{"formula": "low-density amorphous InGaZnO4 (5.24 g/cm³)", "case": "O atom (bonded to 1 In, 1 Ga and 1 Zn; 3.47 Å from the defect) at an O vacancy holding one H (charge -1; as H on metal; the missing O was bonded to 2 Ga and 2 Zn; nearest metals Ga at 1.8 Å, Zn at 2.5 Å, Ga at 2.9 Å, In at 3.3 Å and Zn at 3.5 Å)", "xc": "LAK on r²SCAN geometries", "remark": "such values missed their lab check; a learned potential made the glass; it may ionize in a larger cell; metals trap two of the electrons, and in HSE06 such forms are almost never as stable as charge +1; includes a lasting rearrangement of the glass", "¹⁷O QCC (C_Q) [MHz]": 4.28}